{"formula": "antimony sulfide", "case": "2D sheet, uniaxial strain of +1.6% parallel to the shortest primitive vector, no Poisson relaxation", "xc": "PBE", "ionization energy [eV]": 5.94}
{"formula": "Sb3GaSe4Te2", "case": "sheet, +1.5% biaxial strain in its plane", "xc": "PBE", "remark": "doubtful", "ionization energy [eV]": 5.04}